Computed values

r²SCAN predicts that Cs2HPO3 (Pnma) has a nearest neighbours (H–P) of 1.44 Å, a nearest neighbours (P–O) of 1.52 Å and a nearest neighbours (Cs–O) of 3.02 Å.
r²SCAN gives BiCoLa4 (C2/c) a nearest neighbours (La–Co) of 2.48 Å and a nearest neighbours (La–Bi) of 3.47 Å.